Computed values

When Co(CH2CHCH)(CO)3* → Co(CO)3* + CH2CHCH* on Al/Co-terminated CoAl(110) is calculated with optB88-vdW//rev-vdW-DF2 (remark: the same calculation in rev-vdW-DF2 missed its lab check; the program warned about an electronic state), the activation energy from the adsorbed reactant is 0.04 eV. We ran optB88-vdW//rev-vdW-DF2 on the RhH(CO)* fragmentation step giving RhH* + CO* on an Rh(111) slab (remark: the same calculation in rev-vdW-DF2 missed its lab check) and found that its activation energy from the adsorbed reactant is 0.26 eV. When the reaction CHC* → CH* + C* on Hf/N-terminated HfN(100) is calculated with RPBE//rev-vdW-DF2 (remark: the program warned about an electronic state), the activation energy from the adsorbed reactant is 2.94 eV. When the reaction CF2O* → CF2* + O* on Ru(0001) is calculated with optB88-vdW//rev-vdW-DF2 (remark: the same calculation in rev-vdW-DF2 missed its lab check), the activation energy from the adsorbed reactant is 0.72 eV and the apparent activation barrier, referenced to the gas-phase reactant is -0.19 eV. When the reaction NHN* → NH* + N* on Mo/N-terminated β-Mo2N(001) is calculated with RPBE//rev-vdW-DF2, the activation energy from the adsorbed reactant is 1.05 eV. We ran rev-vdW-DF2 on the reaction NH2N* → NH2* + N* on N/Ti-terminated TiN(100) (remark: this method missed its lab check) and found that its activation energy from the adsorbed reactant is 1.00 eV. We ran rev-vdW-DF2 on the surface reaction CC(O)CC(C)O_ads → CC(O)CCO_ads + C_ads over Mo(321) (remark: this method missed its lab check) and found that its activation energy from the adsorbed reactant is 1.14 eV. We ran r2SCAN+rVV10//rev-vdW-DF2 on the reaction RuO4* → RuO3* + O* on Al-terminated RuAl(100) precovered with 6.5 CH3 per nm² (surface cell area 1.07 nm²) (remark: the same calculation in rev-vdW-DF2 missed its lab check on clean surfaces' barriers; the surface itself rearranges; the layer rearranges into a higher form than its reference, and a lower one may exist; the barrier may be too high, as the path starts above the reactants' lowest state; the saddle has no imaginary mode on a rigid slab) and found that its activation energy from the adsorbed reactant is 1.29 eV.